Calculations on a C atom (in C6H17N3Sn; bonded to 2 H and N) of the adsorbed product of the step O-Sn(NMe2)3* + H → O-Sn(NMe2)2(NMeCH2)* + H2 (earlier: Sn(NMe2)4 binds at O-H and loses NMe2 as HNMe2) on low-cristobalite SiO2 (101) facet terminated by single silanols at 4.9/nm² (surface coverage 0.61 nm⁻²) with PBEsol ΔSCF on r2SCAN+rVV10 geometries (remark: not checked against measurements; the product may have lower forms; about the mean of a spin-split line) yield a ΔBE(C 1s) relative to C bound to 3 H and N in TDMASn vapor of -0.55 eV. Calculations on a carbon atom occupying an aluminum lattice site adjacent to the hydrogen interstitial (C_Al–H_i) in sapphire (Al2O3) (charge +2, atom: C with 3 O at 1.29 Å, part of the defect) with r2SCAN ΔSCF (remark: such values missed their lab check; less sure, as charge may have moved towards the hole) yield a ΔEB(C 1s) relative to C_Al (q = +1) of 0.37 eV and a C 1s XPS shift due to final-state effects (referenced to carbon substituting for aluminum in the +1 charge state) of 0.15 eV. With RPBE ΔSCF on r2SCAN+rVV10 geometries, we obtain for a C atom (bonded to 3 H and N; one of 8 alike) of intact adsorbed Hf(NMe2)4 on bare NiAl(110) (coverage 1.08 per nm²) (remark: not checked against measurements) a vacuum-referenced C 1s binding-energy shift (work function of the adsorbate-free surface added) vs. C bonded to 3 H and N in gas-phase tetrakis(dimethylamino)hafnium of -0.82 eV. With PBEsol ΔSCF on r2SCAN+rVV10 geometries, we obtain for a C atom (in C9H15Pt; bonded to H, 2 C and Pt, and to Ru of the surface; C-C 1.46 to 1.48 Å, C-Pt 2.42 Å, C-surface Ru 2.24 Å; one of 2 alike) of the adsorbed product of the step Pt(MeCp)Me3 → C9H15Pt* + H* (Pt(MeCp)Me3 dissociates at a C-H bond of the ring's methyl) on adsorbate-free Ru (0001) facet (surface coverage 0.99 nm⁻²) (remark: not checked against measurements; the product may have lower forms) a core-level C 1s binding-energy shift (relative to C bonded to H, 2 C and Pt in gaseous Pt(MeCp)Me3, 1.43, 1.43 and 2.33 Å from its heavy neighbours, after adding the adsorbate-free surface's work function) of -0.18 eV. With RPBE ΔSCF on r2SCAN+rVV10 geometries, we obtain for a C atom (bonded to 3 H and Al; one of 2 alike) of intact adsorbed AlMe2(OiPr) on Mo(110), with half a layer of O in threefold hollows (2×1) (coverage 0.89 per nm²) (remark: not checked against measurements; at best metastable, as a reacted form is lower; the hole is probably overscreened in this small cell) a C 1s core-level shift vs. C bonded to 3 H and Al in gaseous AlMe2(OiPr) (adsorbate-free surface work function added) of -1.15 eV. With PBEsol ΔSCF on r2SCAN+rVV10 geometries, we obtain for a C atom (bonded to 3 C and Ru; one of 2 alike) of intact adsorbed tricarbonyl(2,3-dimethylbutadiene)ruthenium on hydroxylated monoclinic HfO2(-111), with 2.3 terminal OH and 2.3 bridging OH per nm² (coverage 0.76 per nm²) (remark: not checked against measurements) a core-level C 1s binding-energy shift (relative to C bonded to 3 C and Ru in gaseous Ru(dmbd)(CO)3) of -0.20 eV. Calculations on a C atom (bonded to 3 H and Si; one of 2 alike) of intact adsorbed SiMe2Cl2 on bare Si(100), with buckled dimers (p(2×2)) (coverage 0.85 per nm²) with HSE06 ΔSCF on r2SCAN+rVV10 geometries (remark: not checked against measurements; at best metastable, as a reacted form is lower) yield a core-level C 1s binding-energy shift (relative to C bonded to 3 H and Si in gaseous SiMe2Cl2) of -0.66 eV. With r2SCAN ΔSCF on r2SCAN+rVV10 geometries, we obtain for a C atom (in C4H10AlO; bonded to 3 H and Al) of reacted AlMe2(OiPr) (split into C4H10AlO (on Ir and O) and CH3 (on O)) on 0.25 ML O(fcc)/Ir(111)-(2×2) (surface coverage 0.98 nm⁻²) (remark: not checked against measurements; other products may be lower) a C 1s core-level shift vs. C bonded to 3 H and Al in gaseous AlMe2(OiPr) (adsorbate-free surface work function added) of -0.84 eV, an initial-state part of the C 1s shift (relative to C bonded to 3 H and Al in gaseous AlMe2(OiPr), after adding the adsorbate-free surface's work function) of 0.98 eV and a final-state (screening) part of the C 1s shift (relative to C bonded to 3 H and Al in gaseous AlMe2(OiPr), after adding the adsorbate-free surface's work function) of -1.82 eV.